formula	space group	case	method	result
Ti5Ru3	P4/mmm	-	DFT-LDA	electronic density of states near the Fermi level (within about 0.2 eV) 0.722 states/eV per atom
SrCaF2	R-3m	-	GGA-PBEsol	electronic density of states near the Fermi level (within about 0.2 eV) 0.244 states/eV per atom; ⟨vF⟩ 2.722 10⁵ m/s
MgAg8In2 (110) surface	C2/m	8.1 Å film	DFT-LDA	electronic density of states near the Fermi level (within about 0.2 eV) 0.311 states/eV per atom
IrB2	Pmmn	(100) surface, 7.8 Å film	HSE06 hybrid DFT	electronic density of states near the Fermi level (within about 0.2 eV) 0.145 states/eV per atom